| formula | space group | case | functional | remark | result | observed |
|---|---|---|---|---|---|---|
| orthorhombic InSbSe3 | Cmc2_1 | - | GW (G0W0 from PBEsol) | - | computed VBM–CBM gap 0.59 eV | InSbSe3 (α, orthorhombic): band gap 1.1 eV |
| cubic Hf4Ru7Si6 | Im-3m | neutral Hf vacancy (V_Hf), 34-atom host supercell | HSE03 | - | density of states within about 0.4 eV of the Fermi energy 0.473 states/eV per atom | - |
| rhombohedral CdSn2As2 | R-3m | Mg atom occupying a Cd lattice site (Mg_Cd), 14.3% Mg doping | TPSS | - | density of states within about 0.4 eV of the Fermi energy 0.310 states/eV per atom | - |
| trigonal TiPt4Se10 | P-3m1 | neutral Se on the Pt site (Se_Pt) (site 2 of 2), 45-atom host supercell | DFT-r2SCAN | - | density of states within about 0.4 eV of the Fermi energy 0.221 states/eV per atom | - |
| rhombohedral HgZn2S2Se | R3m | - | HISS | - | computed VBM–CBM gap 1.40 eV | - |
| Ti4Co7Ge6 | Im-3m | W substituting for Ti, 1 in 8 | PET-OMat-S (machine-learned potential) | - | substitutional energy 2.33 eV | - |
| tetragonal BaLa3 | P4/mmm | (110) facet, 5.2 Å slab | vdW-DF-cx | - | density of states within about 0.2 eV of the Fermi energy 1.409 states/eV per atom | - |
| Pt3PdTe8 | C2/m | neutral Te vacancy (site 2 of 3), 36-atom cell | DFT-HSE06 | - | density of states within about 0.4 eV of the Fermi energy 0.332 states/eV per atom | - |
| tetragonal Fe2Pt5Ni3 | P4/mmm | (110) facet, 7.6 Å slab | DFT-r2SCAN | - | surface energy per unit area 2.25 J/m² | - |
| tetragonal Ti3MoFe2 | P4/mmm | - | PBEsol+DMFT | - | largest local d moment surviving at long times in the paramagnet 0.167 μB; largest instantaneous d-electron local moment 1.771 μB; mass enhancement factor 1.216 | - |
| rock-salt SnSe | Fm-3m | Mn substituting for Sn, 1 in 16 | mBJ | - | net spin magnetic moment per cell 5 μB; largest atomic spin magnetic moment 4.282 μB | - |
| orthorhombic Cu3AsS2Se2 | Fmm2 | Ge atom occupying an As lattice site (Ge_As), on 1 of 4 sublattice sites | SG4 | doubtful: it includes the strain energy of another functional's geometry | substitutional energy -1.09 eV | - |